Simulation summary

- W3Mo3Al2 [Pmm2], Si substituting for Al (site 1 of 2), 1 in 8: DFT (r2SCAN) substitution energy -0.16 eV
- MgHfN2 [I41/amd], Zn substituting for Mg, 1 in 8: PET-OMat-S (machine-learned potential) substitution energy 2.23 eV
- Cu2AlTeSe2 [Cm, monoclinic], chlorine dopant on a tellurium site (Cl_Te), 1 of 6 replaced: MACE-MPA-0 (machine-learned potential) substitution energy -1.18 eV
- TiHf4NbC6 [P3m1], V substituting for Hf (site 1 of 4), 1 in 16: hybrid DFT (HSE06) substitution energy 1.75 eV
- PdZnIn4 [P4/mmm, tetragonal], thallium dopant on an indium site (Tl_In), 1 of 16 replaced: PET-MAD-S 1.6 (machine-learned potential) substitution energy 0.48 eV
- Ti2FeRh5B2 [P4/mbm, tetragonal], copper dopant on a rhodium site (Cu_Rh) (14-fold site), 1 of 20 replaced: hybrid DFT (HSE06) (remark: doubtful: it includes the strain energy of another functional's geometry) substitution energy 1.66 eV
- TiSnPt2Se8 [P-1, triclinic], antimony dopant on a selenium site (Sb_Se) (site 4 of 4), 1 of 16 replaced: PET-OMAD-S (machine-learned potential) (remark: doubtful: it includes the strain energy of another functional's geometry) substitution energy 1.18 eV
- Ag2ZnSnTe4 [I-42m, tetragonal], copper dopant on a zinc site (Cu_Zn), 1 of 4 replaced: DFT (PBEsol) substitution energy 0.64 eV
- Ag2CuPTe4 [I-4, tetragonal], gold dopant on a silver site (Au_Ag) (site 2 of 2), 1 of 8 replaced: MS0 (remark: doubtful: it includes the strain energy of another functional's geometry) substitution energy 0.10 eV
- Pt4CuAl3 [C2/m], Ga substituting for Al (next to 4 Al and 8 Pt), 1 in 12: DFT (PBEsol) substitution energy 0.92 eV
- chalcopyrite MgSiP2 [I-42d, tetragonal], rhodium dopant on a silicon site (Rh_Si), 1 of 10 replaced: DFT (LDA) (remark: doubtful: it includes the strain energy of another functional's geometry) substitution energy 1.77 eV
- SrSnO3 [R-3c], Si substituting for Sn, 1 in 8: r2SCAN+rVV10 substitution energy -2.19 eV